Crystal	Space group	Theory	Refractive index	Birefringence	experiment
rhombohedral BaSrTi2O6	R3m, no. 160	r2SCAN, of the electrons alone, at long wavelengths	2.319	0.071	Ba0.5Sr0.5TiO3 (alloy, Pm-3m): refractive index = 2.37 (film, at 600 nm, 298 K)
orthorhombic RbBi2F7	Cmcm, no. 63	r2SCAN, of the electrons alone, at long wavelengths	1.618	0.048	-